| crystal | space group | case | theory | remark | result |
|---|---|---|---|---|---|
| (010) Cs2SrZn2S4 surface | C2/m, No. 12 | 8.1 Å thick | HISS | - | electron affinity 2.20 eV |
| Ti3TaRu2 | P4/mmm, No. 123 | substitutional molybdenum impurity at the tantalum site, substituted fraction x = 1/4 | OFR2 | doubtful: it includes the strain energy of another functional's geometry | substitutional energy 0.05 eV |
| CaMgAu4In2 | C2/m | - | mBEEF | - | N(E) within ~0.4 eV of EF 0.308 states/eV per atom |
| In4Se3S | Imm2, No. 44 | - | r2SCAN+D3(BJ) | - | computed width of the largest electronic gap close to EF 0.917 eV; computed gap between the highest occupied and lowest unoccupied levels 0.917 eV |
| (010) CdSnAsSb surface | Cc, No. 9 | 17.9 Å thick | hybrid DFT (HSE06) | - | electron affinity 4.21 eV |
| Zr4NS | I41md | - | HISS | - | N(E) within ~0.4 eV of EF 0.403 states/eV per atom |
| Ca2LaAu2 | - | thin (101)-oriented layer, ≈8-Å-thick layer with the outermost Ca substituted by Ba, indices in the ordered crystal's lattice basis | DFT (PBEsol) | - | E_vac − EF 2.60 eV |
| KO2Cl | Cmcm, No. 63 | - | DFT (PBEsol) | - | computed width of the largest electronic gap close to EF 2.117 eV; computed gap between the highest occupied and lowest unoccupied levels 2.117 eV |
| CuBiO3 | Pnma, No. 62 | - | PBEsol+DMFT | - | computed bandgap energy 0.00 eV |
| ZrSe2I2 | C2/m, No. 12 | atomically thin sheet, N = 2 layers | HSE06+D3 | - | E_vac − E_VBM 6.32 eV |
| AlAs | P42/mnm | Sb substituting for As, 1 in 16 | DFT (r2SCAN) | - | a-axis lattice constant 6.931 angstrom; c-axis lattice parameter 4.053 angstrom; mean dopant-site bond length (CN = 4) 2.617 angstrom; relative variation of the volume per atom 1.661 % |
| EuAuAs | P63/mmc | Si substituting for As, 1 in 8 | DFT (PBEsol) | - | a-axis lattice constant 4.407 angstrom; c-axis lattice parameter 8.004 angstrom; mean dopant-site bond length (CN = 3) 2.420 angstrom; relative variation of the volume per atom -0.375 % |